Calculated properties

wurtzite-derived Mg2PN3 by the try's gap plus its shift to 300 K, by r2SCAN's harmonic phonons, and in part a learned potential's expansion of a structure that it relaxed and DFT didn't -> band gap energy E_g at T = 300 K (phonons calculated with r2SCAN) 3.69 eV